DFT results

With r²SCAN+rVV10, we obtain for ErSCl (Pmmn, orthorhombic) a S-site V$_{zz}$ of 0.92 ×10²¹ V/m², a S quadrupolar asymmetry parameter η$_Q$ of 0.86, an absolute value of eQV_zz/h at the sulfur nucleus of 1.54 MHz, a max. NQR freq. (S) of 0.859 MHz, a Cl-site V$_{zz}$ of -3.77 ×10²¹ V/m² and a Cl quadrupolar asymmetry parameter η$_Q$ of 0.63.
With r²SCAN+rVV10, we obtain for Tl$_2$La$_2$PaS$_6$ (C2/m, monoclinic) a shortest Pa–S distance of 2.74 Å, a shortest La–S distance of 2.88 Å and a shortest Tl–S distance of 3.21 Å.
With r²SCAN shifted to the HSE06 gap, we obtain for rubidium hexafluorobismuthate (R-3, rhombohedral) a direct absorption onset at α = 1 μm⁻¹ of 5.53 eV, a calculated blueshift of the absorption onset from the bandgap of 0.20 eV, a direct absorption onset at α = 10 μm⁻¹ of 5.76 eV, a coefficient of direct absorption for 589 nm light of 0.00 per μm and an ideal solar conversion efficiency of a 0.5 micron thick PV cell without phonon-assisted absorption of 0.0 %.
Calculations on CsCrTe$_2$O$_8$ (P-3, trigonal) with HSE06 yield a calculated band gap of 3.46 eV.
Calculations on Hf3NiPd2GaAl2 (Amm2) with r²SCAN yield an ε$_1$ at 633 nm of 4.6 and an Im(ε) at 633 nm of 25.
Calculations on TlAc$_2$PuO$_8$ (P2/m, monoclinic) with r²SCAN shifted to the HSE06 gap yield a long-wavelength refractive index of 2.22, a high-frequency dielectric constant of 4.92, a refractive index at 589 nm of 2.34, a birefringence in the long-wavelength limit of 0.250, a birefringence at a wavelength of 589 nm of 0.266 and an Abbe number of 12.
With r²SCAN, we obtain for Na$_2$CeP$_2$ (P-3m1, trigonal) an energy above the convex hull of 43 meV/atom, an E$_{coh}$ per atom of 3.54 eV atom⁻¹ and a ρ$_{calc}$ of 3.46 g/cc.
Calculations on MgIr$_4$Zn$_2$Ga (P4/mmm, tetragonal) with r²SCAN yield a volume per atom of 13.8 Å3/atom.
With r²SCAN+rVV10, we obtain for LiPuI$_3$ (P2$_1$/m, monoclinic) an effective hole mass parallel to b of 0.90 mₑ, a m* of holes at 7° from the c-axis of 6.9 mₑ and a hole eff. mass (7° from bc-plane normal) of 16 mₑ.
With r²SCAN+rVV10, we obtain for CIPSe (P-31c, trigonal) a copper 3d occupation number per atom of 9.8, a mean energy of the filled copper 3d states measured from the valence band edge of -1.39 eV, an indium 5s occupation number per atom of 1.0, a mean energy of the filled indium 5s states measured from the valence band edge of -6.59 eV, an indium 5p occupation number per atom of 1.6 and a phosphorus 3p occupation number per atom of 3.1.
Calculations on potassium hexafluorobromate (R-3m, rhombohedral) with r²SCAN yield a K-site V$_{zz}$ of 0.47 ×10²¹ V/m², a K quadrupolar asymmetry parameter η$_Q$ of 0.00, an absolute value of eQV_zz/h at the potassium nucleus of 0.691 MHz, a max. NQR freq. (K) of 0.345 MHz, a Br-site V$_{zz}$ of 1.44 ×10²¹ V/m² and a Br quadrupolar asymmetry parameter η$_Q$ of 0.00.
With r²SCAN, we obtain for TaW3 (Fm-3m) an ε″ (interband, 0.5 eV) of 40, an ε″ (interband, 0.75 eV) of 36, an ε″ (interband, 1 eV) of 28, an ε″ (interband, 1.25 eV) of 32, an ε″ (interband, 1.5 eV) of 30 and an ε″ (interband, 2 eV) of 20.